DFT results

Task: estimate the r2SCAN+rVV10 result for a surface C atom (bonded to 4 Si; 2.3 Å below the surface's top heavy atom; one of 12 alike) of (0001) face of SiC (4H polytype) bearing one OH per uppermost Si atom (remark: an idealized termination).
Answer: shortest C–Si bond 1.87 angstrom and length of the longest carbon–silicon bond 1.89 angstrom